Simulation summary

| Formula | Space group | Theory | Theoretical VBM–CBM gap [eV] |
|---|---|---|---|
| FeSc4Al3O12 | P-6m2, hexagonal | HSE06 | 3.40 |
| lithium hexafluorobismuthate | R-3, rhombohedral | r2SCAN+rVV10 | 3.69 |